With r2SCAN, we obtain for KCaF3 (Pnma) a centroid of the K-projected phonon DOS of 120 cm^-1, a centroid of the Ca-projected phonon DOS of 252 cm^-1 and a centroid of the F-projected phonon DOS of 224 cm^-1. Calculations on CsAlF$_4$·2H$_2$O (C2/c) with r2SCAN yield a centroid of the Cs-projected phonon DOS of 63 cm^-1, a centroid of the Al-projected phonon DOS of 441 cm^-1, a centroid of the O-projected phonon DOS of 462 cm^-1, a centroid of the H-projected phonon DOS of 1701 cm^-1 and a centroid of the F-projected phonon DOS of 290 cm^-1. Calculations on Y$_3$InO$_6$ (Cmc2$_1$) with r2SCAN yield a centroid of the Y-projected phonon DOS of 192 cm^-1, a centroid of the In-projected phonon DOS of 166 cm^-1 and a centroid of the O-projected phonon DOS of 405 cm^-1. Calculations on SrCd2Sb2 (P-3m1) with r2SCAN+rVV10 yield a centroid of the Sr-projected phonon DOS of 100 cm^-1, a centroid of the Cd-projected phonon DOS of 87 cm^-1 and a centroid of the Sb-projected phonon DOS of 108 cm^-1. Calculations on C$_7$H$_{10}$O$_5$ (P1) with r2SCAN+rVV10 yield a centroid of the C-projected phonon DOS of 890 cm^-1, a centroid of the H-projected phonon DOS of 1725 cm^-1 and a centroid of the O-projected phonon DOS of 515 cm^-1. With r2SCAN, we obtain for MgSnTeO$_6$ (P321) a centroid of the Mg-projected phonon DOS of 285 cm^-1, a centroid of the Sn-projected phonon DOS of 211 cm^-1, a centroid of the Te-projected phonon DOS of 265 cm^-1 and a centroid of the O-projected phonon DOS of 484 cm^-1. With r2SCAN+rVV10, we obtain for Rb$_3$FeS$_3$ (P2$_1$/c) a centroid of the Rb-projected phonon DOS of 74 cm^-1, a centroid of the Fe-projected phonon DOS of 207 cm^-1 and a centroid of the S-projected phonon DOS of 199 cm^-1. With r2SCAN, we obtain for wurtzite GaN (P63mc) a centroid of the Ga-projected phonon DOS of 243 cm^-1 and a centroid of the N-projected phonon DOS of 600 cm^-1. Calculations on YFeSi (P4/nmm) with r2SCAN yield a centroid of the Y-projected phonon DOS of 145 cm^-1, a centroid of the Fe-projected phonon DOS of 180 cm^-1 and a centroid of the Si-projected phonon DOS of 281 cm^-1. With r2SCAN, we obtain for BiScTeO$_6$ (P$\bar{3}$1c) a centroid of the Bi-projected phonon DOS of 88 cm^-1, a centroid of the Sc-projected phonon DOS of 286 cm^-1, a centroid of the Te-projected phonon DOS of 251 cm^-1 and a centroid of the O-projected phonon DOS of 428 cm^-1. With r2SCAN, we obtain for La4Pb3 (I-43d) a centroid of the La-projected phonon DOS of 87 cm^-1 and a centroid of the Pb-projected phonon DOS of 72 cm^-1. Calculations on Mg2In2SeS4 (P-3m1) with r2SCAN+rVV10 yield a centroid of the Mg-projected phonon DOS of 217 cm^-1, a centroid of the In-projected phonon DOS of 126 cm^-1, a centroid of the Se-projected phonon DOS of 129 cm^-1 and a centroid of the S-projected phonon DOS of 243 cm^-1.